When a neutral B interstitial in GaB2P2Sb (P3m1) (24-atom cell) is calculated with mBEEF (remark: doubtful: the moment doesn't fit the electron count, so bands are partly filled on this k-mesh), the total magnetization of the cell is 0.660 μB and the maximum site-projected spin moment is 0.067 μB.
When a (10-10)-oriented film of Be3N2 (t ≈ 7 Å, outermost Be atoms replaced with Mg) is calculated with DFT-HSE06, the theoretical E_gap is 1.8 eV.